Simulation summary

At the r²SCAN+rVV10 on r²SCAN geometries level, an extra Al atom in amorphous SiOₓ with x = 1.75 (mean over cells' lowest sites) (remark: not checked against measurements; the glass is a bond-switching model) shows a (+1/+3) level relative to the valence band maximum of 0.19 eV and a (0/+1) level relative to the valence band maximum of 2.86 eV.
According to r²SCAN, O at an interstitial site in amorphous In-Ga-Zn oxide (In:Ga:Zn = 3:2:1 at. ratio) (site relaxing to a peroxide at q = 0, d(O–In) = 2.13, 2.27 Å on the first O and 2.23, 2.25, 2.34 Å on the second) (remark: a learned potential made the glass; not checked against measurements, and a related check on crystals missed; one site in one model) has a (−2/0) level relative to the valence band maximum of 0.53 eV.
At the HSE06 level, the $\mathrm{Ge_{Zr}}$–$\mathrm{O_{i}}$ complex in monoclinic zirconium oxide (ground-state configuration in each charge state) (remark: not checked against measurements) shows a (−2/0) level relative to the valence band maximum of 2.51 eV, a pressure coefficient of the (0/-2) charge transition level with respect to the valence band edge of -26 meV/GPa and a d(E$_{C}$ − E$_{T}$)/dp, 0/-2 level of 22 meV/GPa.
At the DD-RSH-CAM level, P on O's site in HfZrO4 (space group P21) (an ordered alloy, on the 2a site with 2 Zr + 1 Hf + 1 O neighbours at a mean 2.21 Å) (remark: this method missed its lab check) shows a (+1/+3) level relative to the valence band maximum of 3.54 eV, a (+1/+3) level's depth below the conduction band minimum of 3.20 eV, a (−1/+1) level relative to the valence band maximum of 3.97 eV and a (−1/+1) level's depth below the conduction band minimum of 2.77 eV.
According to r²SCAN+rVV10, substitutional selenium on the tungsten sublattice of an unsupported 2H-WSe$_{2}$ monolayer at 4% tensile biaxial strain (remark: such values missed their lab check) has a (0/+1) level relative to the valence band maximum of -0.14 eV, a (0/+1) level's depth below the conduction band minimum of 1.25 eV, a charge-state transition energy E(+1/0) on the absolute vacuum scale of -5.54 eV, a (−1/0) level relative to the valence band maximum of 1.13 eV, a (−1/0) level's depth below the conduction band minimum of -0.01 eV and a charge-state transition energy E(0/-1) on the absolute vacuum scale of -4.28 eV.
At the DD-RSH-CAM level, $\mathrm{Y_{Ge}}$ in zinc-blende Ge$_{0.5}$Si$_{0.5}$ (remark: not converged with the cell's size; a charge may not be stable; this method missed its lab check) shows a (0/+1) level relative to the valence band maximum of 0.17 eV, a (0/+1) level's depth below the conduction band minimum of 0.84 eV, a (−1/0) level relative to the valence band maximum of 0.22 eV and a (−1/0) level's depth below the conduction band minimum of 0.79 eV.
At the dielectric-dependent range-separated hybrid r²SCAN level, Pd on Pt's site beside a vacancy of Se in free-standing monolayer 1T-PtSe2 (remark: such values missed their lab check) shows a (0/+1) level relative to the valence band maximum of 0.56 eV, a (0/+1) level's depth below the conduction band minimum of 1.91 eV, a charge-state transition energy E(+1/0) on the absolute vacuum scale of -5.88 eV, a (−1/0) level relative to the valence band maximum of 1.73 eV, a (−1/0) level's depth below the conduction band minimum of 0.74 eV and a charge-state transition energy E(0/-1) on the absolute vacuum scale of -4.71 eV.
At the DD-r²SCAN level, Co on Si's site in 4H-SiC (space group P63mc) (on the hexagonal site of Si, net spin 3 μB at charge 0 and 4 μB at charge -1, in a metastable form at charge 0) (remark: the spin is unsure) shows a (−1/0) level relative to the valence band maximum of 0.99 eV and a (−1/0) level's depth below the conduction band minimum of 2.51 eV.
At the PBEsol on r²SCAN geometries level, the Ca interstitial defect in hydrogenated a-C with 36 at.% H (energetically preferred site of each cell, arithmetic mean over cells) (remark: not checked against measurements; the glass is a bond-switching model; charge or spin leaves the guest in some cells) shows a (0/+1) level relative to the valence band maximum of 1.25 eV.
At the r²SCAN+rVV10 with HSE06 band edges level, $\mathrm{Al_{i}}$ in rhombohedral molybdenum(IV) sulfide (remark: a charge may not be stable; a lower state may be missing; an unsure finite-size correction) shows a (+2/+3) level relative to the valence band maximum of 0.19 eV and a (+2/+3) level's depth below the conduction band minimum of 1.24 eV.
At the DD-r²SCAN level, $\mathrm{Os_{Ga}}$ in GaN (gallium(III) nitride) (total magnetic moment 2 μB for q = +3 and 1 μB for q = +2) shows a (+2/+3) level relative to the valence band maximum of 0.65 eV and a (+2/+3) level's depth below the conduction band minimum of 3.04 eV.
At the G0W0 from r²SCAN + r²SCAN relaxation energies level, interstitial Ti in rhombohedral YOF (space group R-3m) (remark: a lower state may be missing; less sure for a partly filled d or f shell; an unsure finite-size correction; a charge may not be stable; the host's gap may be too narrow; not converged with the cell's size; not checked against measurements) shows a (+3/+4) level relative to the valence band maximum of 2.44 eV.
According to G0W0 from r²SCAN + r²SCAN relaxation energies, $\mathrm{Sb_{La}}$ in A-type lanthanum(III) oxide (remark: r2SCAN misplaces the host's 4f levels; the host's gap may be too narrow; not converged with the cell's size; not checked against measurements) has a (0/+2) level relative to the valence band maximum of 2.46 eV.
At the r²SCAN+rVV10 on r²SCAN geometries level, an Mo atom inserted into amorphous Ta$_{2}$O$_{5}$ (energetically preferred site of each cell, arithmetic mean over cells) (remark: not checked against measurements; a learned potential made the glass) shows a (+5/+6) level relative to the valence band maximum of 1.62 eV, a (+4/+5) level relative to the valence band maximum of 2.14 eV, a (+3/+4) level relative to the valence band maximum of 2.66 eV, a (+2/+3) level relative to the valence band maximum of 2.70 eV, a (+1/+2) level relative to the valence band maximum of 2.99 eV and a (0/+1) level relative to the valence band maximum of 3.37 eV.
According to r²SCAN+rVV10 + spin-orbit coupling, Hf substitutional at the Mo site of freestanding single-layer 2H-MoTe$_{2}$ (remark: its spin or shape changed in this method; such values missed their lab check) has a (0/+1) level relative to the valence band maximum of -0.23 eV, a (0/+1) level's depth below the conduction band minimum of 1.26 eV, a charge-state transition energy E(+1/0) on the absolute vacuum scale of -5.17 eV, a (−1/0) level relative to the valence band maximum of 0.37 eV, a (−1/0) level's depth below the conduction band minimum of 0.67 eV and a charge-state transition energy E(0/-1) on the absolute vacuum scale of -4.58 eV.
According to DD-r²SCAN, a vacancy of Si next to interstitial F in diamond cubic Si (space group Fd-3m) (in its lowest form at each charge) (remark: the spin is unsure) has a (−1/0) level relative to the valence band maximum of 0.88 eV, a pressure coefficient of the (0/-1) charge transition level with respect to the valence band edge of 21 meV/GPa and a d(E$_{C}$ − E$_{T}$)/dp, 0/-1 level of -38 meV/GPa.